Simulation summary

According to r2SCAN0, Ca5La2O6 [R-3m, no. 166] has a heat of formation of -2.9 eV atom⁻¹.